According to Meep, on r2SCAN with the gap of HSE06, Ag<sub>2</sub>Nb<sub>4</sub>O<sub>11</sub> (silver niobium oxide) (Cc, No. 9) (gap: HSE06, wavelength: 2000, pitch: 900, height: 1000) has an efficiency of one zone of a flat lens at a wavelength of 2000 nm of 47.7 %. According to Meep, on r2SCAN with the gap of HSE06, Au<sub>2</sub>Ta<sub>4</sub>O<sub>11</sub> (gold tantalum oxide) (Cc, No. 9) (gap: HSE06, wavelength: 2000, pitch: 900, height: 1000) has an efficiency of one zone of a flat lens at a wavelength of 2000 nm of 48.7 %.